## β-Si3N4(0001) with 6.0 × 10¹⁴ Si-H and 6.0 × 10¹⁴ NH cm⁻², etch step (*N)2(*NH)SiH + HF(g) + HF(g) → (*N)(*NH)SiHF + *NH + HF(g) (HF breaking the Si-N back bond (to *N), with a second HF as the proton's relay), periodic slab with a lateral area of 1.50 nm²
HSE06-D3(BJ)//r2SCAN+rVV10 results
remark: not checked against measurements
co-adsorption energy of the two reactant molecules (negative if bound): -0.95 eV
ΔE_rxn with reactants and products at infinite separation: 0.06 eV
reaction energy from separated reactants to separated products at the most favorable site found: -0.34 eV
reaction energy ΔEr (free reactants to adsorbed products, desorption excluded): -0.30 eV

## amorphous SiO2 surface with 4.1 OH nm⁻², etch step (*O)3Si(OH) + HF(g) + NH3(g) → (*O)2SiF(OH) + *OH + NH3(g) (HF breaking the Si-O back bond, with NH3 as the proton's relay), Si site with initial Si–O bond lengths of 1.59, 1.61, 1.64 and 1.65 Å, cell area 1.45 nm²
ωB97M-V//r2SCAN+rVV10 results
remark: not checked against measurements; a proton is already shared or passed in the adsorbed state; one patch of a glass that a learned potential made; one site of one small amorphous model; the surface is metastable, as it has a lower form
co-adsorption energy of both molecules before reaction (negative if bound): -1.62 eV

## Ge(111), with one H on each top Ge atom, etch step (*Ge)GeF3 + HF(g) + HF(g) → *GeH + GeF4(g) + HF(g) (HF breaking the last Ge-Ge back bond, with a second HF as the proton's relay; once the site has reacted with 2 HF), 1.25 nm² cell
HSE06-D3(BJ)//r2SCAN+rVV10 with a ωB97M-V cluster correction results
remark: not checked against measurements
co-adsorption energy of the two reactant molecules (negative if bound): -0.81 eV

## Si0.5Ge0.5(100) with coadsorbed OH (on every dimer Si) and H (on every dimer Ge) in an alternating-side pattern along the row, etch step (*GeH)(*Si)2Si(OH) + H2O(g) + H2O(g) → (*GeH)(*Si)Si(OH)2 + *SiH + H2O(g) (H2O breaking the Si-Si back bond, with a second H2O as the proton's relay), initial d(Si–O) = 1.66 Å, d(Si–Si) = 2.35 and 2.36 Å, d(Si–Ge) = 2.47 Å at the reacting Si, 2.36 Å bond cleaved, 1.22 nm² supercell
rev-vdW-DF2//r2SCAN+rVV10 results
remark: not checked against measurements; one random arrangement of the alloy
co-adsorption energy of the two reactant molecules (negative if bound): -1.28 eV
ΔE_rxn with reactants and products at infinite separation: -0.53 eV
reaction energy ΔEr (free reactants to adsorbed products, desorption excluded): -1.15 eV
energy required to desorb the volatile reaction product: 0.61 eV